Simulation summary

1. Pd1 Si2 Ti1 (space group Pmn2$_{1}$, no. 31), neutral Ti monovacancy, calculated in a cell of 32 atoms: r2SCAN electronic DOS in a window of about ±0.4 eV centered on the Fermi energy 0.403 states/eV per atom
2. fcc Ca: PBEsol electronic DOS in a window of about ±0.4 eV centered on the Fermi energy 1.168 states/eV per atom, Drude plasma energy ħω_p averaged over directions 4.099 eV, ρ$_{0λ}$ averaged over transport directions 11.90 10⁻¹⁶ Ω m²
3. C2 Hf2 N3 Ti3 (space group R3m, no. 160): r²SCAN+SOC electronic DOS in a window of about ±0.4 eV centered on the Fermi energy 0.294 states/eV per atom
4. Ag3Pd (space group Pm-3m), neutral Pd vacancy, 32-atom cell: WC electronic DOS in a window of about ±0.4 eV centered on the Fermi energy 0.293 states/eV per atom
5. PtNiTe2 (space group R3m), Fe substituting for Ni, under +1% of biaxial strain in the (0001) plane, 14.3% Fe: vdW-DF electronic DOS in a window of about ±0.4 eV centered on the Fermi energy 0.575 states/eV per atom, spin polarization near the Fermi level -6.80 %, net spin magnetisation per cell 2.546 μB, highest spin moment of any atom 2.540 μB
6. O6 Re1 Tc1 (space group P4/mmm, no. 123), neutral Tc monovacancy, calculated in a cell of 32 atoms: PBEsol (remark: doubtful) electronic DOS in a window of about ±0.4 eV centered on the Fermi energy 0.332 states/eV per atom
7. B1 Hf4 N1 O2 (space group P2/m, no. 10): PBEsol electronic DOS in a window of about ±0.4 eV centered on the Fermi energy 0.290 states/eV per atom, mixing energy relative to Hf$_{2}$BO and Hf$_{2}$NO in the R$\bar{3}$m structure -44.99 meV/atom
8. AgCuMn2Sb2 (space group P-4m2), Te substituting for Sb, 1 in 8: PBEsol electronic DOS in a window of about ±0.4 eV centered on the Fermi energy 0.572 states/eV per atom, spin polarization near the Fermi level -1.17 %, net spin magnetisation per cell 0.677 μB, highest spin moment of any atom 3.600 μB
9. TiSnS4 (space group P2/m), Ga substituting for Sn, 1 in 4: PBE+D3(BJ) electronic DOS in a window of about ±0.4 eV centered on the Fermi energy 0.237 states/eV per atom
10. C2 Si1 W1 (space group P3m1, no. 156), neutral W monovacancy (site 1 of 2), biaxially strained by -0.5% in the (0001) plane (ordered-cell indices), supercell of 32 atoms: PW91 electronic DOS in a window of about ±0.4 eV centered on the Fermi energy 0.356 states/eV per atom
11. Re1 Te2 (space group Pa$\bar{3}$, no. 205), Bi dopant on a Te site, dopant: Bi, 12.5%: optB88-vdW electronic DOS in a window of about ±0.4 eV centered on the Fermi energy 0.901 states/eV per atom
12. FeSe (space group P4/nmm), Cl substituting for Se, 25% Cl: LAK (remark: doubtful: the cells may be in different spin or electronic states, so their differences needn't come from the stated change) electronic DOS in a window of about ±0.4 eV centered on the Fermi energy 0.618 states/eV per atom, spin polarization near the Fermi level -16.55 %, net spin magnetisation per cell 11.76 μB, highest spin moment of any atom 2.935 μB
13. TaNb4N5 (space group P-6m2): PBEsol electronic DOS in a window of about ±0.4 eV centered on the Fermi energy 0.119 states/eV per atom
14. Hf3Ta3BC5 (space group Cm), Ti substituting for Ta (next to 1 B and 5 C), 16.7% Ti: PBE electronic DOS in a window of about ±0.4 eV centered on the Fermi energy 0.249 states/eV per atom
15. Cu (space group I4/mmm, no. 139), -0.8% biaxial strain in the (001) plane: PBEsol electronic DOS in a window of about ±0.4 eV centered on the Fermi energy 0.289 states/eV per atom
16. Hf1 Pt1 Se4 (space group P$\bar{3}$m1, no. 164), neutral Hf antisite on the Pt site, calculated in a cell of 24 atoms: optB88-vdW electronic DOS in a window of about ±0.4 eV centered on the Fermi energy 0.113 states/eV per atom